We ran WC on FeCo2Ni (P4mm) (remark: doubtful: it includes the strain energy of another functional's geometry) and found that its energy of formation is 0.00 eV per atom. We ran PBEsol on hexagonal Sc2Zr2Al3 (P6/mmm, hexagonal) and found that its energy of formation is -0.42 eV per atom. We ran PBE+D3(BJ) on Sc2Bi2Te3 (R-3m) and found that its energy of formation is -0.82 eV per atom. When tetragonal SnGaSbS4 (I-4m2, tetragonal) is calculated with PBE (remark: doubtful: it includes the strain energy of another functional's geometry), the energy of formation is -0.27 eV per atom. We ran TPSS on PbCdH4 (P4/mmm) (remark: doubtful: it includes the strain energy of another functional's geometry) and found that its energy of formation is 0.50 eV per atom. When TaWTiN3 (P-6) is calculated with PBEsol, the energy of formation is -1.21 eV per atom. We ran MACE-MPA-0 (machine-learned potential) on In3Al3N4As2 (P3m1) and found that its energy of formation is -0.28 eV per atom. We ran PBE on hexagonal ordered W0.5Mo0.5N (P-6m2, hexagonal) and found that its energy of formation is -0.31 eV per atom. We ran r2SCAN on CaZn3O4 (I-42m) and found that its energy of formation is -1.98 eV per atom. We ran revTPSS on orthorhombic CdVO3 (Cmcm, orthorhombic) (initial space group Cmc21) (remark: doubtful: it includes the strain energy of another functional's geometry) and found that its energy of formation is -1.79 eV per atom. When monoclinic AgInCl4 (C2/m, monoclinic) is calculated with r2SCAN (remark: doubtful: it includes the strain energy of another functional's geometry), the energy of formation is -1.11 eV per atom. When zinc-blende InP is calculated with LAK, the energy of formation is -0.47 eV per atom. As measured, it has a formation enthalpy of -88.7 kJ/mol, or -0.46 eV/atom (298 K).